Calculated properties

1. V2Cr2C3 in Cmcm, (001) surface: DFT (r2SCAN) γ_surf 2.17 J/m^2
2. Cd2ZnTe2Se in P3m1, (11-20) surface: r²SCAN+rVV10 γ_surf 0.39 J/m^2
3. Ba2NbVO6 in I4/mmm, (211) surface: DFT (r2SCAN) γ_surf 1.22 J/m^2
4. TiV5 in C2/m, (31-1) surface: DFT-PBEsol γ_surf 2.58 J/m^2
5. CuPN2 in I-42d, (102) surface: DFT (r2SCAN) γ_surf 1.65 J/m^2
6. YTa3C4 in Cmmm, (201) surface: DFT (r2SCAN) γ_surf 1.40 J/m^2
7. KSb2Se4 in P-1, (011) surface: DFT (r2SCAN) γ_surf 0.14 J/m^2
8. LaCo9Si4 in I4/mcm, (001) surface: DFT (r2SCAN) γ_surf 2.21 J/m^2
9. RbSrCl3 in R-3, (10-17) surface: DFT (r2SCAN) (remark: perhaps lowered by a distortion) γ_surf 0.18 J/m^2
10. Nb2FeB2 in P4/mbm, (211) surface: DFT (r2SCAN) γ_surf 3.20 J/m^2
11. Mn3FeAl4 in I4/mmm, (101) surface: DFT (r2SCAN) γ_surf 1.60 J/m^2
12. Hf4Ni3P8 in P-4m2, (113) surface, no spin: DFT (r2SCAN) γ_surf 1.31 J/m^2
13. CdGeN2 in Pna21, (120) surface: r²SCAN+rVV10 γ_surf 1.86 J/m^2
14. SrPd3P2 in C2/m, (001) surface: DFT (r2SCAN) γ_surf 0.98 J/m^2
15. TiRuO4 in Cmmm, (130) surface: DFT (r2SCAN) γ_surf 1.19 J/m^2
16. Rb2NaInF6 in Fm-3m, (110) surface: DFT (r2SCAN) γ_surf 0.46 J/m^2